First-principles data

At the TM level, the niobium sulfide NbS2 (space group R3m, rhombohedral) shows a density of electronic states g(E) within roughly 0.2 eV on either side of the Fermi level of 0.657 states/eV per atom.